With transition-state theory on HSE06-D3(BJ)//r2SCAN+rVV10 with a ωB97M-V cluster correction, we obtain for the etch step (*Si)(*SiH)2SiF + HCl(g) → (*SiH)2SiClF + *SiH (HCl breaking the Si-Si back bond) on Si(110) with a monolayer of H (one on each outermost Si atom) (1.25 nm² surface cell) (remark: r2SCAN+rVV10 missed its lab check on barriers) a decadic logarithm of the barrier-crossing frequency per vacant site in s⁻¹ from the gas at 1 Torr and 25 °C of -32.0, a decadic logarithm of the barrier-crossing frequency per vacant site in s⁻¹ from the gas at 1 Torr and 250 °C of -17.0, a decadic logarithm of the barrier-crossing frequency per vacant site in s⁻¹ from the gas at 1 Torr and 600 °C of -8.9, a log₁₀[k(25 °C)/s⁻¹] for reaction from the adsorbed complex of -26.3 and a log₁₀[k(250 °C)/s⁻¹] for reaction from the adsorbed complex of -10.0.
Calculations on the etch step (*O)3Si(CF3) + HF(g) → (*O)3SiF + CHF3(g) (HF replacing CF3) on (101)-oriented α-cristobalite SiO2 with 4.9 single surface silanol groups per square nanometer (1.63 nm² surface cell) with transition-state theory on HSE06-D3(BJ)//r2SCAN+rVV10 (remark: r2SCAN+rVV10 missed its lab check on barriers) yield a decadic logarithm of the barrier-crossing frequency per vacant site in s⁻¹ from the gas at 1 Torr and 250 °C of -15.5, a decadic logarithm of the barrier-crossing frequency per vacant site in s⁻¹ from the gas at 1 Torr and 600 °C of -8.1, a log₁₀[k(25 °C)/s⁻¹] for reaction from the adsorbed complex of -29.4, a log₁₀[k(250 °C)/s⁻¹] for reaction from the adsorbed complex of -11.1 and a log₁₀[k(600 °C)/s⁻¹] for reaction from the adsorbed complex of -1.4.